Simulation summary

With HSE06 ΔSCF on r2SCAN geometries, we obtain for a Zn atom (neighbours O at 1.96, 1.96 and 2.04 Å; H at 1.63 Å; nearest metal Zn at 2.96 Å; 1.63 Å from the defect) at interstitial H (charge -1; as H on metal; nearest metals Zn at 1.6 Å, Zn at 1.7 Å, In at 3.2 Å, In at 3.2 Å and Ga at 3.3 Å) in amorphous form of InGaZnO$_{4}$ (remark: not checked against measurements; a learned potential made the glass; usually not the lowest form at this charge; without the cell's charged background, about 0.2 eV higher per unit of positive charge) a core-electron binding energy shift ΔCEBE of Zn 2p from the Zn mean in the defect-free film of -0.20 eV.

With r2SCAN ΔSCF, we obtain for the (Cu$_\text{Zn}$–F$_\text{O}$) defect complex in wurtzite zinc oxide [P6$_{3}$mc] (charge 0, atom: Zn with 3 O at 1.93 to 1.94 Å and 1 F at 2.08 Å, 2.1 Å from the defect) (remark: such values missed their lab check, which had only other elements) a ΔE$_{B}$(Zn 2p) relative to the perfect crystal of 0.48 eV, an initial-state contribution to the Zn 2p core-level shift relative to the perfect crystal of 0.40 eV and a final-state contribution to the Zn 2p core-level shift relative to the perfect crystal of 0.08 eV.

With HSE06 ΔSCF on r2SCAN geometries, we obtain for a Zn atom (with a share of the trapped electrons; neighbours O at 1.87, 2.00 and 2.49 Å; nearest metal Zn at 2.48 Å; 1.58 Å from the defect) at an O vacancy holding one H (charge -1; as H on metal; the missing O was bonded to 1 In, 1 Ga and 2 Zn; nearest metals Zn at 1.6 Å, In at 1.6 Å, Zn at 2.1 Å, Zn at 2.4 Å and Ga at 2.9 Å) in a-In–Ga–Zn–O with cation ratio In:Ga:Zn = 1:1:4 (remark: not checked against measurements; a learned potential made the glass; it may ionize in a larger cell; metals trap two of the electrons, and in HSE06 such forms are almost never as stable as charge +1; without the cell's charged background, about 0.2 eV higher per unit of positive charge) a core-electron binding energy shift ΔCEBE of Zn 2p from the Zn mean in the defect-free film of 0.00 eV.

With HSE06 ΔSCF on r2SCAN geometries, we obtain for the metal atom (of those within 4 Å) whose 1s level changes most at an O vacancy (charge +2) in a-In–Ga–Zn–O with cation ratio In:Ga:Zn = 5:1:3 (remark: not checked against measurements; a learned potential made the glass; without the cell's charged background, about 0.2 eV higher per unit of positive charge; most sites include a lasting rearrangement of the glass) a mean shift in Zn 2p core-electron binding energy (ΔCEBE) across 6 sites where the atom is zinc, measured from that element's average in the defect-free film of 0.73 eV, a Zn 2p BE shift vs. the defect-free film's Zn mean (lowest of 6 Zn sites) of -0.10 eV and a Zn 2p binding energy minus its mean over Zn atoms in the defect-free film, highest of 6 sites where the atom in question is Zn of 1.30 eV.

Calculations on a Zn atom (neighbours O at 1.94, 1.95 and 1.96 Å; H at 1.69 Å; nearest metal In at 2.90 Å; 1.69 Å from the defect) at an O vacancy holding one H (charge +1; as H on metal; the missing O was bonded to 3 In and 1 Zn; nearest metals Zn at 1.8 Å, In at 2.2 Å, In at 2.4 Å, In at 2.6 Å and In at 3.2 Å) in a-In–Ga–Zn–O with cation ratio In:Ga:Zn = 2:1:2 with HSE06 ΔSCF on r2SCAN geometries (remark: not checked against measurements; a learned potential made the glass; without the cell's charged background, about 0.2 eV higher per unit of positive charge) yield a core-electron binding energy shift ΔCEBE of Zn 2p from the Zn mean in the defect-free film of 0.04 eV.

Calculations on a metal with a share of the trapped electrons at interstitial H (charge -1; with two electrons trapped on metals) in a-In–Ga–Zn–O with cation ratio In:Ga:Zn = 1:1:2 with HSE06 ΔSCF on r2SCAN geometries (remark: not checked against measurements; a learned potential made the glass; without the cell's charged background, about 0.2 eV higher per unit of positive charge; some sites may ionize in a larger cell; some sites include a lasting rearrangement of the glass; most sites are probably less stable than at charge +1) yield a mean shift in Zn 2p core-electron binding energy (ΔCEBE) across 8 sites where the atom is zinc, measured from that element's average in the defect-free film of 0.02 eV, a Zn 2p BE shift vs. the defect-free film's Zn mean (lowest of 8 Zn sites) of -0.28 eV and a Zn 2p binding energy minus its mean over Zn atoms in the defect-free film, highest of 8 sites where the atom in question is Zn of 0.26 eV.

With LAK ΔSCF on r2SCAN geometries, we obtain for a Zn atom (neighbours O at 1.81, 1.86 and 1.98 Å; nearest metal Zn at 2.86 Å; 2.28 Å from the defect) at an O vacancy (charge +2; the missing O was bonded to 1 In and 3 Zn; nearest metals Zn at 2.0 Å, Zn at 2.0 Å, Zn at 2.3 Å, In at 2.7 Å and In at 3.3 Å) in a-In-Zn-O (cation ratio In:Zn = 2:1) (remark: not checked against measurements; a learned potential made the glass; without the cell's charged background, about 0.2 eV higher per unit of positive charge) a core-electron binding energy shift ΔCEBE of Zn 2p from the Zn mean in the defect-free film of 0.72 eV.

Calculations on a Zn atom (neighbours O at 1.96, 1.97, 2.03, 2.09 and 2.35 Å; nearest metal Zn at 2.95 Å; 2.41 Å from the defect) at interstitial H (charge +1; as a hydroxyl; nearest metals Zn at 2.2 Å, Zn at 2.4 Å, Zn at 2.5 Å, In at 2.6 Å and In at 2.7 Å) in a-In-Zn-O (cation ratio In:Zn = 1:1) with HSE06 ΔSCF on r2SCAN geometries (remark: not checked against measurements; a learned potential made the glass; includes a lasting rearrangement of the glass; without the cell's charged background, about 0.2 eV higher per unit of positive charge) yield a core-electron binding energy shift ΔCEBE of Zn 2p from the Zn mean in the defect-free film of -0.22 eV.

Calculations on a Zn atom (neighbours O at 1.92, 1.98, 1.99 and 2.06 Å; nearest metal Zn at 2.71 Å) in a-In–Ga–Zn–O with cation ratio In:Ga:Zn = 2:1:1 (pristine, quenched model 6) with HSE06 ΔSCF on r2SCAN geometries (remark: not checked against measurements; a learned potential made the glass) yield a core-electron binding energy shift ΔCEBE of Zn 2p from the Zn mean in the defect-free film of -0.04 eV.

With LAK ΔSCF on r2SCAN geometries, we obtain for a Zn atom (neighbours O at 1.93, 1.95 and 2.07 Å; H at 1.77 Å; nearest metal Zn at 2.96 Å; 1.77 Å from the defect) at an O vacancy holding one H (charge +1; as H on metal; the missing O was bonded to 3 In and 1 Zn; nearest metals Zn at 2.0 Å, In at 2.1 Å, In at 2.2 Å, In at 2.7 Å and Zn at 2.8 Å) in a-In-Zn-O (cation ratio In:Zn = 1:3) (remark: not checked against measurements; a learned potential made the glass; without the cell's charged background, about 0.2 eV higher per unit of positive charge) a core-electron binding energy shift ΔCEBE of Zn 2p from the Zn mean in the defect-free film of 0.18 eV.

With HSE06 ΔSCF on r2SCAN geometries, we obtain for a Zn atom (neighbours O at 1.93, 1.94, 1.99 and 2.06 Å; nearest metal In at 2.96 Å; 2.71 Å from the defect) at interstitial H (charge +1; as a hydroxyl; nearest metals Ga at 2.4 Å, Zn at 2.7 Å, Zn at 2.8 Å, Zn at 2.9 Å and Ga at 3.0 Å) in a-In–Ga–Zn–O with cation ratio In:Ga:Zn = 3:1:1 (remark: not checked against measurements; a learned potential made the glass; without the cell's charged background, about 0.2 eV higher per unit of positive charge) a core-electron binding energy shift ΔCEBE of Zn 2p from the Zn mean in the defect-free film of 0.30 eV.

With LAK ΔSCF on r2SCAN geometries, we obtain for a Zn atom (neighbours O at 1.87, 1.91 and 1.97 Å; nearest metal Ga at 2.88 Å; 2.3 Å from the defect) at an O vacancy (charge +2; the missing O was bonded to 1 Ga and 3 Zn; nearest metals Zn at 2.1 Å, Zn at 2.2 Å, Zn at 2.3 Å, Ga at 2.4 Å and Zn at 3.5 Å) in amorphous Ga-Zn oxide (Ga:Zn = 1:5) (remark: not checked against measurements; a learned potential made the glass; includes a lasting rearrangement of the glass; without the cell's charged background, about 0.2 eV higher per unit of positive charge) a core-electron binding energy shift ΔCEBE of Zn 2p from the Zn mean in the defect-free film of 1.14 eV.

With LAK ΔSCF on r2SCAN geometries, we obtain for a random atom in amorphous In-Zn oxide (In:Zn = 1:5) (defect-free) (remark: not checked against measurements; a learned potential made the glass) a Zn 2p core-level binding energy shift relative to the Zn average in the defect-free film (minimum over 4 sites) of -0.22 eV, an E$_{b}$(Zn 2p, highest of 4 sites) − E$_{b}$(Zn 2p, defect-free film mean) of 0.27 eV and a 1σ of the Zn 2p CLS (N = 4 sites) of 0.21 eV.

With LAK ΔSCF on r2SCAN geometries, we obtain for a Zn atom (with a share of the trapped electrons; neighbours O at 1.91, 2.00 and 2.04 Å; nearest metal In at 2.65 Å; 2.9 Å from the defect) at interstitial H (charge -1; as a hydroxyl; nearest metals Zn at 2.5 Å, In at 2.6 Å, In at 2.6 Å, Ga at 2.7 Å and Zn at 2.9 Å) in a-In–Ga–Zn–O with cation ratio In:Ga:Zn = 5:1:6 (remark: not checked against measurements; a learned potential made the glass; it may ionize in a larger cell; metals trap two of the electrons, and in HSE06 such forms are almost never as stable as charge +1; without the cell's charged background, about 0.2 eV higher per unit of positive charge) a core-electron binding energy shift ΔCEBE of Zn 2p from the Zn mean in the defect-free film of -0.64 eV.

With r2SCAN ΔSCF on HSE06 geometries, we obtain for a Zn atom (bonded to 4 O at 1.93 to 2.03 Å; 2.4 Å from the defect's centre; 1.9 Å into the amorphous In3GaZn2O8 from the interface) at an O vacancy with added 2 H (charge +4; 2.0 Å into the amorphous In3GaZn2O8 from the interface) in a stack of amorphous Al2O3 on amorphous In3GaZn2O8 (remark: atoms' shifts narrowly missed their lab check; one small model of the interface; includes a wider rearrangement of the stack; the passivant doesn't stay bonded at the defect) a Zn 2p BE shift (reference: mean peak position inside the amorphous In$_{3}$GaZn$_{2}$O$_{8}$, defect absent) of 1.22 eV.